Calculated properties

Crystal, Space group, System, Functional, Remark, Result
Ag2BaCaF2Te2, No. 99, -, PET-MAD-S 1.6 (machine-learned potential), -, volume 23.0 Å³/atom
GeO8Si2Sn, No. 6, -, evGW0@PBEsol, -, theoretical band gap 4.96 eV
BiFNiPb, No. 129, "ε = +1.5% along [001], all other strain components zero", PBEsol, "doubtful: the k-mesh, or the interpolation on it, may be too coarse", density of states within about 0.2 eV of the Fermi level 0.629 states/eV per atom
InN5Sc2Y2, No. 5, -, AM05, -, energy relative to the Imm2 order -5.674 meV/atom
CdMnSe2, No. 8, -0.8% biaxial strain parallel to (001), r2SCAN, -, net magnetic moment 0.00 μB/atom
Ca2GaPd2Sn3, No. 8, -, PET-OMat-S (machine-learned potential), -, volume 22.7 Å³/atom
LaPb2PtSi, No. 107, -, AM05, -, volume 24.1 Å³/atom
HfO16Ti7, No. 1, -2% axial strain in the [001] direction, evGW0@r²SCAN, -, theoretical band gap 4.16 eV